DFT results

formula	space group	system	theory	remark	result
Si-terminated PtSi(011) slab with Zr substituted at one Si site 5.1 Å below the surface	-	axis convention b < a < c	BEEF-vdW on rescaled rev-vdW-DF2 geometries	the same calculation in rev-vdW-DF2 missed its lab check on pure metals	substitution energy of Zr for Si relative to bulk Zr and bulk Si 0.33 eV
short-circuited Ru(0001)/ZrO2(111)/Ru(0001) capacitor with a polar Pca2_1 film	-	6 cation planes thick, hcp Ru strained to fit the film, abrupt single-domain model, polarization counted from cubic fluorite, with 1/2 O removed and 1/2 F added for each outermost cation at its top interface, at the bottom electrode	RPBE on r²SCAN+rVV10 geometries	the same calculation in r2SCAN+rVV10 missed its lab check; includes any change in the interface's bonding	change in electron Schottky barrier height on polarization reversal (P away from minus toward the electrode) -0.25 eV
clean AlN(10-10) surface	-	etch step CCl4(g) → CCl3 (on 2 Al) + Cl (on 1 Al), where the CCl3 is held only through its Cl, with no bond from its C to the surface (CCl4 breaking its C-Cl bond), in-plane cell area of 0.93 nm²	transition-state theory on r²SCAN+rVV10	not checked against measurements	log10 of the rate constant in s⁻¹ for reaction from the adsorbed state at 25 °C 8.6; log10 of the rate constant in s⁻¹ for reaction from the adsorbed state at 250 °C 10.5; log10 of the rate constant in s⁻¹ for reaction from the adsorbed state at 600 °C 11.5
a bilayer of HfSSe (S-Hf-Se from the bottom) on HfSSe (Se-Hf-S from the bottom) with its upper layer shifted 1/6 of the cell's long diagonal from AcB BaC stacking	-	sites lettered from the bottom, anions in capitals, AcB CbA is at 1/3	r²SCAN+rVV10	not checked against measurements	energy above the AcB CbA stacking 30.75 meV per unit cell; interlayer spacing d (between the facing atomic planes) 3.394 angstrom
the reaction ZrCpCl3* + H* → ZrCpCl2* + HCl* on Si-terminated ZrSi2(021) (axes c < a < b)	-	-	harmonic transition-state theory on rev-vdW-DF2	this method missed its lab check on barriers; the barrier may be too low, as DFT didn't follow the whole path	log₁₀(k_1/s⁻¹), forward step, per site with θ = 1 for each adsorbed reactant, T = 200 °C -6.9; log₁₀(k_1/s⁻¹), forward step, per site with θ = 1 for each adsorbed reactant, T = 300 °C -3.4; log₁₀(k_1/s⁻¹), forward step, per site with θ = 1 for each adsorbed reactant, T = 400 °C -0.9; log10 k_b (s⁻¹ per site, unit coverages) at 300 °C 4.7
Si2H6 at the Si-terminated (111) surface of CoSi2 precovered by 0.7 iPr-dad per nm²	-	1.49 nm² cell, iPr-dad: 1,4-diisopropyl-1,4-diazabutadiene	rev-vdW-DF2	-	sum of net atomic Bader charges over the adsorbate -0.06 e; Δφ on adsorption 0.11 eV; upper end of the adsorbate's harmonic vibrational spectrum 2149 cm-1
TaN(001)/amorphous Al2O3/TaN(001)	-	O atom (bonded to 4 Al at 1.78 to 2.16 Å; 5.2 Å into the amorphous Al2O3 from the electrode's outer plane) in a stack	LAK ΔSCF on r²SCAN geometries	atoms' shifts narrowly missed their lab check; one small model of the interface; the stack has a lower, rebuilt form; the oxide's binding energies are probably too high	O 1s BE (vs. E_F, calibrated to one measured line) 533.37 eV
bare Mo(110)	-	band of the symmetric C-H stretch of CH2 bonded to C and three Mo (one mode per cell) at the reacting site before the step Et* + H* → C2H6 (earlier: C2H6 dissociates at a bond to H), 1.1 nm² cell	PBEsol	-	bond length averaged over the stretching bonds 1.145 angstrom
cubic Y2O3	Ia-3	F on O's site next to Ge on Y's site, charge +2, on the Y site with 6 O at 2.25 to 2.33 Å, atom: O with 1 Ge at 1.80 Å and 3 Y at 2.41 to 2.46 Å, 1.8 Å from the defect	r²SCAN ΔSCF	such values missed their lab check	O 1s XPS chemical shift relative to the defect-free host 1.68 eV; O 1s initial-state CLS vs. defect-free bulk 1.57 eV; final-state relaxation contribution to the O 1s BE shift from the perfect-lattice value 0.11 eV
OSG (SiCOH) with one methyl group per three Si atoms (modeled as Si30C10O55H30)	-	reaction Si-O + CH3OH → Si-OCH3 + H-O of one molecule with one Si-O bond, one 1.63 Å bond chosen for a low-energy final state, first coordination shell 3 O + 1 C around the attacked Si and 2 Si around the leaving O, whose bond angle is 151°	PBE0-D3(BJ) on r²SCAN+rVV10 geometries	the glass is a bond-switching model	calculated E_g(Γ) before the molecule arrives 8.00 eV; calculated zone-center band gap of the supercell with the intact molecule next to the reaction site 7.14 eV; calculated E_g (Γ point, TS) 7.38 eV; calculated Γ-point band gap of the product supercell 7.81 eV
GaSb (gallium antimonide)	F-43m, No. 216	hydrostatic tensile loading	RPBE	not checked against measurements	theoretical isotropic tensile strength σ_th (first peak in true stress) 5.94 GPa; average engineering linear strain at the stress maximum 14 %
added Ru atom in a-Ge2As3Se5	-	q = +2, E_F = E_g/2 above the VBM, average of the lowest-energy sites of all cells	r2SCAN	not checked against measurements; a learned potential made the glass; the guest binds to a flaw of the glass in some cells; the glass settled further in some cells	incorporation energy with respect to bulk Ru 1.15 eV; solution energy relative to a free ruthenium atom -5.12 eV
the gas-phase ion-pair formation e⁻ + SbH2(NHtBu) → SbH2⁻ + NHtBu⁺ (rearranged) + e⁻	-	-	ωB97M-V//ωB97X-D3(BJ)	not checked against measurements	thermochemical reaction threshold ΔE(0 K) 5.91 eV
amorphous 1:1:2 indium-gallium-zinc oxide	-	O atom (bonded to 1 In and 2 Zn; 3.04 Å from the defect) at an O vacancy holding two H (charge 0; as two H on metals; the missing O was bonded to 1 In, 1 Ga and 2 Zn; nearest metals In at 2.1 Å, Zn at 2.1 Å, Zn at 2.1 Å, Ga at 2.5 Å and Zn at 3.4 Å)	r2SCAN	such values missed their lab check; a learned potential made the glass	C_Q (e²qQ/h) of ¹⁷O 4.16 MHz; electric field gradient asymmetry parameter 0.54
reaction Cu(hfac)(cod)* → Cu(CF3C(O)CC(CF3)O)(cod)* + H* on Al-terminated θ-CuAl2(001) precovered with 1.6 hfac per nm²	-	1.83 nm² cell, cod: 1,5-cyclooctadiene, hfac: hexafluoroacetylacetonate	RPBE//rev-vdW-DF2	the surface itself rearranges; the layer rearranges into a higher form than its reference, and a lower one may exist; the clean surface was searched harder than the layer; it binds differently on the clean surface	difference in gas-referenced transition-state energy between the covered and clean surfaces (covered − clean) 1.56 eV
amorphous Ga-Zn oxide (Ga:Zn = 2:1)	-	24 Zn atoms, defect-free, quenched sample 7	r2SCAN	not checked against measurements; a learned potential made the glass	Zn 1s XPS binding energy shift from the all-Zn average (initial-state approximation, mean of the 21 sites coordinated to 4 O) 0.04 eV; Zn 1s XPS binding energy shift from the all-Zn average (initial-state approximation, mean of the 3 sites coordinated to 5 O) -0.30 eV
2H-molybdenum ditelluride	-	substitutional Sc impurity at the Mo site (ScMo)	DD-RSH-CAM	less sure for a partly filled d or f shell; this method missed its lab check	(0/−1) acceptor level above the valence band 0.39 eV; (0/−1) acceptor level below the conduction band 0.75 eV; (−1/−2) double acceptor level above the valence band 0.72 eV; (−1/−2) double acceptor level below the conduction band 0.42 eV
m-zirconia	-	C–C complex (CO–CO), charge +1, spin 1/2, on the O site with 3 Zr at a mean 2.09 Å and the O site with 3 Zr at a mean 2.09 Å, about C1 symmetry, nucleus: Zr with 6 O at 2.04 to 2.29 Å and 1 C at 2.36 Å, 3.27 Å from the atom with the most spin	HSE06	-	integrated spin magnetization in the atom's Voronoi volume 0.056 electrons; l = 0 projected spin population in the atom's PAW sphere 0.009 electrons; site-projected net spin of p character (PAW sphere) 0.002 electrons; d-projected spin magnetization within the atom's PAW sphere 0.040 electrons
half-cell reaction [GeF2(OH)4]²⁻(aq) + 2 H⁺(aq) + 2 e⁻ ⇌ [GeOF2]²⁻(aq) + 3 H2O in water	-	-	r²SCAN-D4/SMD//B3LYP-D4 with no outer waters	the same calculation in ωB97M-V/SMD missed its lab check; the method's mean absolute error on like measurements is 0.26 V	E°_red (vs. SHE) -0.55 V
ScCp3 adsorbed on Al/Sc-terminated Al3Sc(111) precovered with 6.9 CH3 per nm²	-	2.03 nm² cell	r²SCAN+rVV10//rev-vdW-DF2	the same calculation in rev-vdW-DF2 missed its lab check on clean surfaces	E_ad (negative = bound) -0.63 eV
(2×2)-O_fcc/Ir(111) at θ_O = 0.25	-	surface Ir atom (bonded to O and 9 Ir, and to Cr of the adsorbate; 1.2 Å below the adsorbate-free surface's top heavy atom; one of 2 alike) beside reacted Cr(CO)6 (split into C4CrO4 (on Ir), CO2 (with O from the slab, with no bond to the surface) and CO (on Ir)), coverage 0.98 × 10¹⁴ cm⁻²	r²SCAN on r²SCAN+rVV10 geometries	other products may be lower	net Bader charge of the iridium atom in the ground state 0.18 e; Bader charge on Ir in the core-hole state, including the charge of the hole 0.02 e
monoclinic HfO2(001) slab supported on non-crystalline SiO2	-	Hf atom (bonded to 6 O at 2.04 to 2.17 Å; 2.2 Å from the defect's centre; 6.2 Å into the monoclinic HfO2 from the other interface) at an O vacancy (charge +1; spin moment 1 μB; 5.9 Å into the monoclinic HfO2 from the interface) in a stack	HSE06 ΔSCF	atoms' shifts narrowly missed their lab check; one small model of the interface; the mean of any spin-split line; includes a move of the unpaired electrons, which photoemission may not show; the frozen core made Hf's shifts 21% too large in test molecules	Hf 4f core-level shift relative to the same atom in the defect-free structure 0.04 eV
amorphous In-Ga-Zn oxide (In:Ga:Zn = 1:4:1)	-	Ga atom (bonded to 4 O at 1.83 to 1.88 Å), defect-free, quenched sample 8	HSE06 on r²SCAN geometries	such values missed their lab check; a learned potential made the glass	⁷¹Ga quadrupolar coupling constant C_Q -17.4 MHz
Ti2CN	I41/amd, No. 141	vacancy-mediated Pt diffusion, alloy with ordered site occupancy, diffusing atom at a Ti lattice site, forming a pair with a missing Ti atom	r2SCAN	-	Bader charge on Pt at the saddle point 0.24 e; Pt magnetic moment at the saddle point 0 μ_B; relaxation volume at the saddle point 8.5 Å3; closest Pt-C contact in the saddle-point configuration 2.04 angstrom; closest Pt-N contact in the saddle-point configuration 2.15 angstrom; closest Pt-Ti contact in the saddle-point configuration 2.49 angstrom